formula; space group; theory; lowest Γ-point phonon frequency excluding acoustic modes (imaginary reported as negative) [1/cm]
Ga7Zr3; C2/m; PET-OMat-S (machine-learned potential); 72.07